Simulation summary

CoPd, (10-10) film, about 9 Å thick ({211} on the underlying cubic axes), with Ir for the outermost Pd / DFT (r2SCAN) / near-Fermi-level density of states (DOS, window half-width ≈ 0.2 eV): 1.032 states/eV per atom / degree of spin polarisation around EF: -58.71 % / largest on-site spin moment: 2.093 Bohr magnetons
orthorhombic Mg₃RhGa₂(001) slab [Immm], 7.7 Å film / HISS / near-Fermi-level density of states (DOS, window half-width ≈ 0.2 eV): 0.458 states/eV per atom
hexagonal CaLaNi₄Ge₂(112̄0) slab [P6̄m2], 10.2 Å film / r²SCAN+rVV10 / near-Fermi-level density of states (DOS, window half-width ≈ 0.2 eV): 0.647 states/eV per atom
Ru2CoNiGe4 [Cm], (010) surface, 9.3 Å film / hybrid DFT (HSE06) / near-Fermi-level density of states (DOS, window half-width ≈ 0.2 eV): 0.290 states/eV per atom
tetragonal Hf₃MnIr₂(110) slab [P4/mmm], 9.2 Å film / mBEEF / near-Fermi-level density of states (DOS, window half-width ≈ 0.2 eV): 0.481 states/eV per atom / degree of spin polarisation around EF: -17.83 % / largest on-site spin moment: 3.771 Bohr magnetons
monoclinic Rb₂TaF₂Br₄(110) slab [C2/m], 5.9 Å film / HSE03+SOC / near-Fermi-level density of states (DOS, window half-width ≈ 0.2 eV): 0.566 states/eV per atom
tetragonal MoSn₅(100) slab [I4/mcm], 10.7 Å film / HSEsol / near-Fermi-level density of states (DOS, window half-width ≈ 0.2 eV): 0.423 states/eV per atom
monoclinic Nb₂W₈Mo(001) slab [C2/m], 6.8 Å film / DFT (r2SCAN) / near-Fermi-level density of states (DOS, window half-width ≈ 0.2 eV): 0.929 states/eV per atom
RuCuO4 [P21/c], (010) surface, 8.7 Å film / MS-PBEl / near-Fermi-level density of states (DOS, window half-width ≈ 0.2 eV): 0.520 states/eV per atom
Ta2Ni3Al [P63/mmc], (10-10) surface, 8.4 Å film / DFT-PBEsol / near-Fermi-level density of states (DOS, window half-width ≈ 0.2 eV): 1.400 states/eV per atom
trigonal Mg₂Pd₃Sb(112̄0) slab [P3̄m1], 9.1 Å film / r²SCAN+D3(BJ) / near-Fermi-level density of states (DOS, window half-width ≈ 0.2 eV): 0.332 states/eV per atom
ScPtGaAl, (110) slab, about 12 Å thick (on the ordered crystal's own axes) / hybrid DFT (HSE06) / near-Fermi-level density of states (DOS, window half-width ≈ 0.2 eV): 0.392 states/eV per atom
cubic SrLaCoH₆ [F4̄3m] / PBEsol+SOC / near-Fermi-level density of states (DOS, window half-width ≈ 0.2 eV): 0.382 states/eV per atom / largest on-site spin moment: 0.294 Bohr magnetons / largest magnitude of the atomic orbital moment μL: 0.015 Bohr magnetons
tetragonal Mn₄FePtNi₄(110) slab [P4/m], 18.8 Å film / DFT-PBEsol / near-Fermi-level density of states (DOS, window half-width ≈ 0.2 eV): 0.796 states/eV per atom / degree of spin polarisation around EF: -39.38 % / largest on-site spin moment: 3.889 Bohr magnetons
tetragonal TiNb₂Ga₂ [P4/mbm] / hybrid DFT (HSE06) / near-Fermi-level density of states (DOS, window half-width ≈ 0.2 eV): 0.524 states/eV per atom
tetragonal NbVMn₂ [P4/mmm] / DFT (r2SCAN) / near-Fermi-level density of states (DOS, window half-width ≈ 0.2 eV): 0.319 states/eV per atom / Voigt–Reuss–Hill shear modulus: 109.9 GPa / aggregate Young's modulus Y (VRH): 286.2 GPa / elastic modulus C11: 470.1 GPa / elastic modulus C12: 116.7 GPa / elastic modulus C13: 129.3 GPa
CrB-type ScGa(100) slab, 15.8 Å film / DFT-PBEsol / near-Fermi-level density of states (DOS, window half-width ≈ 0.2 eV): 0.945 states/eV per atom
YCu3Ga2 [P63/mmc], (10-10) surface, 7.1 Å film / DFT-PBEsol / near-Fermi-level density of states (DOS, window half-width ≈ 0.2 eV): 0.446 states/eV per atom
tetragonal V₅Ru₂Fe [I4/mmm] / hybrid DFT (HSE06) / near-Fermi-level density of states (DOS, window half-width ≈ 0.2 eV): 0.422 states/eV per atom
tetragonal Rh₄CuAl₅ [P4/mmm] / HISS / near-Fermi-level density of states (DOS, window half-width ≈ 0.2 eV): 0.166 states/eV per atom
tetragonal ZrIrPtZn(100) slab [I4̄m2], 4.1 Å film / DFT-PBEsol / near-Fermi-level density of states (DOS, window half-width ≈ 0.2 eV): 0.600 states/eV per atom
Sr₂Sn₂Bi, (110) slab, about 9 Å thick (on the ordered crystal's own axes), with Ge for the outermost Sn / DFT-PBEsol (remark: doubtful) / near-Fermi-level density of states (DOS, window half-width ≈ 0.2 eV): 0.690 states/eV per atom
orthorhombic MgZn₆Ga₂(010) slab [Immm], 11.1 Å film / DFT-PBEsol / near-Fermi-level density of states (DOS, window half-width ≈ 0.2 eV): 0.343 states/eV per atom
Au3In4Sn2 [I-4m2], (100) surface, 9.3 Å film / DFT-PBEsol / near-Fermi-level density of states (DOS, window half-width ≈ 0.2 eV): 0.430 states/eV per atom